Computed values

BiSO in I4/mmm, tetragonal, neutral Bi vacancy, 30-atom supercell by rMS-RPBEl -> theoretical gap between filled and empty levels 0.000 eV
elpasolite-type K2LiFeF6, neutral Fe vacancy, 40-atom supercell by PBEsol -> theoretical gap between filled and empty levels 0.055 eV
HgAlSCl in P3m1, Au substituting for Hg, 1 in 9 by MS-B86bl -> theoretical gap between filled and empty levels 0.000 eV
Mg3CdZn2S6 in Cm, Bi substituting for Mg (site 1 of 3), 1 in 9 by HSE06 -> theoretical gap between filled and empty levels 1.299 eV, net spin moment of the cell 1 μB, largest spin moment on one atom 0.306 μB
ordered PbS0.75Se0.25 in R-3m, rhombohedral, neutral Se-on-S antisite (site 2 of 2), 32-atom supercell by PBEsol -> theoretical gap between filled and empty levels 0.146 eV
In3AlAs2Sb2 in Pm, Cd substituting for In (site 3 of 3), 1 in 12 by r2SCAN -> theoretical gap between filled and empty levels 0.000 eV
ordered NbGa1.5Al1.5 in P-4m2, tetragonal by HSEsol -> theoretical gap between filled and empty levels 0.000 eV
lead tin telluride PbSn3Te4 in Cmmm, orthorhombic, neutral Te-on-Sn antisite (site 1 of 2), 32-atom supercell by LDA (VWN) -> theoretical gap between filled and empty levels 0.000 eV
Mg4Ac8Ni4O23N in P4mm, tetragonal by CAM-B3LYP (remark: doubtful: the cell's symmetry or starting geometry may have kept it from a lower structure) -> theoretical gap between filled and empty levels 0.000 eV
orthorhombic LiVPO5, Zn-for-Li substitution, site fraction 1/4 by HSE03 -> theoretical gap between filled and empty levels 0.000 eV, net spin moment of the cell 5 μB, largest spin moment on one atom 1.334 μB
trirutile Ta2VO6, Cl-for-O substitution (site 2 of 2), site fraction 1/24 by PBEsol (remark: not the ground state) -> theoretical gap between filled and empty levels 0.000 eV
wolframite-type NiMoO4 in P2/c, monoclinic, Cu-for-Ni substitution, site fraction 1/4 by GW (G₀W₀@r2SCAN) (remark: not the ground state) -> theoretical gap between filled and empty levels 1.334 eV